Simulation summary

crystal; space group; functional; result
As₄Au₃Ba₂Mg; P-4m2; DFT (r2SCAN); "As 4p orbital occupancy per atom 4.2; arsenic 4p band centre (filled states only, Fermi level at zero) -3.25 eV"
Cs3Cu2MnCl8; P21/m; r²SCAN+U+rVV10; "Cs 5p orbital occupancy per atom 6.0; cesium 5p band centre (filled states only, Fermi level at zero) -7.54 eV; Cu 3d orbital occupancy per atom 9.6; copper 3d band centre (filled states only, Fermi level at zero) -1.54 eV; Mn 3d orbital occupancy per atom 5.2; manganese 3d band centre (filled states only, Fermi level at zero) -3.98 eV"